LaFeSi (P4/nmm, #129), V_Si^×, 24-atom host supercell / PBE / average outward displacement of the defect's nearest neighbors: -0.025 Å / largest host-atom relaxation distance: 0.113 Å
KNaMg2As2 (P4mm, #99), V_Mg^×, 24 atoms per supercell, pure elements as reference / PET-OMat-S (machine-learned potential) / formation energy E_f: 2.79 eV
CuO (P4_2/mmc, #131), (101) surface, 12.8 Å thick layer / PBE / average nearest-neighbour interatomic distance: 1.907 Å / vertical distance between the film's topmost and bottommost nuclei: 11.28 Å / separation of the closest pair of atoms: 1.841 Å
HfTaS2Te2 (P2/m, #10), two-dimensional crystal, 1 ML / PBE+D3(BJ) / work function Φ: 4.64 eV